Q: What does MACE-MPA-0 (machine-learned potential) give for the Ni-Pd-Al compound Ni<sub>7</sub>PdAl<sub>4</sub> (Pm, #6)?
A: The formation energy from the elements is -0.53 eV per atom.

Q: What does r2SCAN give for the calcium magnesium oxide Ca<sub>3</sub>MgO<sub>12</sub> (C2, #5)?
A: The formation energy from the elements is -1.50 eV per atom.

Q: What does LDA give for NaTlBr<sub>2</sub>Cl<sub>2</sub> (Cm, #8) (remark: doubtful: it includes the strain energy of another functional's geometry)?
A: The formation energy from the elements is -1.18 eV per atom.

Q: What does HSE06 give for SnCdSeTe (P6<sub>3</sub>mc, #186) (remark: doubtful: it includes the strain energy of another functional's geometry)?
A: The formation energy from the elements is -0.36 eV per atom.

Q: What does PBEsol give for BaSr3Pb4Bi4S2 (Amm2)?
A: The formation energy from the elements is -0.58 eV per atom.

Task: estimate the r2SCAN result for the cobalt palladium zirconium silicide CoPdZrSi<sub>2</sub> (F222, #22).
Answer: formation energy from the elements -0.74 eV per atom

Task: estimate the MACE-MPA-0 (machine-learned potential) result for WCr4 (I4/m).
Answer: formation energy from the elements 0.07 eV per atom

Q: What does vdW-DF2 give for the strontium nickel boride SrNi<sub>3</sub>B (Imma, #74)?
A: The formation energy from the elements is -0.36 eV per atom.